DFT results

Task: estimate the r²SCAN+rVV10 result for TaTeSe (space group No. 156).
Answer: density 8.72 g/cm³, energy above competing phases 50 meV/atom, cohesive energy 5.15 eV/atom and states at Fermi level 0.63 per eV per atom

Task: estimate the DFT-PBE result for LiCu2Si (space group No. 225).
Answer: density 5.63 g/cm³, energy above competing phases -48 meV/atom, cohesive energy 3.53 eV/atom and states at Fermi level 0.23 per eV per atom

Task: estimate the PBEsol, harmonic result for Cu3PoS3Cl (space group No. 160) (element: Cu).
Answer: frequency of the lowest optical phonon at the zone's centre by PBEsol (negative if imaginary) 51 cm⁻¹, highest phonon at Γ without the LO shift by PBEsol 337 cm⁻¹, lowest phonon among the waves that double the cell (negative if imaginary) by PBEsol 25 cm⁻¹, most imaginary phonon (negative, or 0 if there is none) by PBEsol 0 cm⁻¹, top of the phonon spectrum by PBEsol 348 cm⁻¹ and mean phonon frequency by PBEsol 168 cm⁻¹

Task: estimate the a calculation of effective masses (r²SCAN on HSE06's structure, without spin-orbit coupling) result for Mg2CdAs2 (space group No. 164).
Answer: hole mass in the lightest direction 0.17 mₑ, hole mass in the heaviest direction 1.80 mₑ, holes' distance to the next band at their edge 0.51 eV, electrons' least distance to the next band, among the states near their edge 1.60 eV, holes' least distance to the next band, among the states near their edge 0.27 eV and mean mass of the heavier carrier in r2SCAN 0.42 mₑ

Q: What does DFT-HSE06 give for PbSe (space group No. 63)?
A: The theoretical band gap is 1.4 eV.
Experimentally, PbSe (halite, Fm-3m) has a band gap of 0.27 eV.

Task: estimate the DFT-r2SCAN result for NaAgSe (space group Pca21).
Answer: hole mass in the heaviest direction 1.48 mₑ, holes' distance to the next band at their edge 0.39 eV, electrons' least distance to the next band, among the states near their edge 1.23 eV, holes' least distance to the next band, among the states near their edge 0.31 eV and mean mass of the heavier carrier 0.80 mₑ

Q: What does r²SCAN, of the electrons alone, at long wavelengths give for NaZrO(BO3) (space group No. 62)?
A: The refractive index is 1.786 and the birefringence is 0.290.

Q: What does r²SCAN+rVV10 give for Cs2ZnTiSe4 (space group No. 82)?
A: The formation energy is -1.3 eV per atom.